Computed values

[a mean-field microkinetic model on r2SCAN+rVV10//rev-vdW-DF2 (worse than guessing on published processes)] thermal ALD of CuAl on Al/Cu-terminated η2-CuAl(001) (axes b < c < a) from Cu(acac)2, then Al(N(CH3)2)3, then H2, doses: 10 Pa for 2 s then 100 Pa for 10 s then 100 Pa for 10 s, with 5 s purges, acac: acetylacetonate (remark: this model missed its lab check; growth from the precursor alone may be false; the precursor already loosens a ligand as it lands; the model has no sink for the precursor's carbon, so any that stays limits growth; saturation is unsure, as dense layers rebuild the surface; no growth of CuAl, with solid Al2O3 favoured; that may be false, as this functional puts deposition too far uphill; the co-reactant alone keeps depositing its own metal): net growth per cycle of aluminum at a deposition temperature of 200 °C = 0.00 atoms/nm², net growth per cycle of copper at a deposition temperature of 200 °C = 0.012 atoms/nm²